formula  system  theory  remark  result
gaseous SnMe2Br2  name: dibromodimethyltin  G0W0@ωB97X-D3(BJ)//ωB97X-D3(BJ)  not checked against measurements  binding energy of occupied level 8, counted from the highest, with levels of like energy grouped 22.9 eV; binding energy of occupied level 9, counted from the highest, with levels of like energy grouped 23.5 eV; binding energy of occupied level 10, counted from the highest, with levels of like energy grouped 24.1 eV
gaseous GaBr3(C2H4)  name: tribromo(ethylene)gallium  G0W0@ωB97X-D3(BJ)//ωB97X-D3(BJ)  not checked against measurements  binding energy of occupied level 8, counted from the highest, with levels of like energy grouped 16.3 eV; binding energy of occupied level 9, counted from the highest, with levels of like energy grouped 17.8 eV; binding energy of occupied level 10, counted from the highest, with levels of like energy grouped 21.0 eV; binding energy of occupied level 11, counted from the highest, with levels of like energy grouped 23.7 eV; binding energy of occupied level 12, counted from the highest, with levels of like energy grouped 24.2 eV; binding energy of occupied level 13, counted from the highest, with levels of like energy grouped 26.1 eV
gaseous SbO2(OH)  name: hydroxodioxoantimony  G0W0@ωB97X-D3(BJ)//ωB97X-D3(BJ)  not checked against measurements  binding energy of occupied level 8, counted from the highest, with levels of like energy grouped 19.4 eV; binding energy of occupied level 9, counted from the highest, with levels of like energy grouped 29.1 eV; binding energy of occupied level 10, counted from the highest, with levels of like energy grouped 32.4 eV
gaseous InHF2  name: difluorohydridoindium  G0W0@ωB97X-D3(BJ)//ωB97X-D3(BJ)  not checked against measurements  binding energy of occupied level 8, counted from the highest, with levels of like energy grouped 35.0 eV
gaseous GaMe2(OSiH3)  name: dimethyl(siloxo)gallium  G0W0@ωB97X-D3(BJ)//ωB97X-D3(BJ)  not checked against measurements  binding energy of occupied level 8, counted from the highest, with levels of like energy grouped 15.1 eV; binding energy of occupied level 9, counted from the highest, with levels of like energy grouped 17.7 eV; binding energy of occupied level 10, counted from the highest, with levels of like energy grouped 22.2 eV; binding energy of occupied level 11, counted from the highest, with levels of like energy grouped 22.3 eV; binding energy of occupied level 12, counted from the highest, with levels of like energy grouped 26.1 eV; binding energy of occupied level 13, counted from the highest, with levels of like energy grouped 29.5 eV
gaseous SnMeBr3  name: tribromo(methyl)tin  G0W0@ωB97X-D3(BJ)//ωB97X-D3(BJ)  not checked against measurements  binding energy of occupied level 8, counted from the highest, with levels of like energy grouped 24.1 eV; binding energy of occupied level 9, counted from the highest, with levels of like energy grouped 24.7 eV
gaseous TeEt2  name: diethyltellurium  G0W0@ωB97X-D3(BJ)//ωB97X-D3(BJ)  not checked against measurements  binding energy of occupied level 8, counted from the highest, with levels of like energy grouped 15.9 eV; binding energy of occupied level 9, counted from the highest, with levels of like energy grouped 17.8 eV; binding energy of occupied level 10, counted from the highest, with levels of like energy grouped 20.5 eV; binding energy of occupied level 11, counted from the highest, with levels of like energy grouped 20.9 eV; binding energy of occupied level 12, counted from the highest, with levels of like energy grouped 24.1 eV; binding energy of occupied level 13, counted from the highest, with levels of like energy grouped 24.6 eV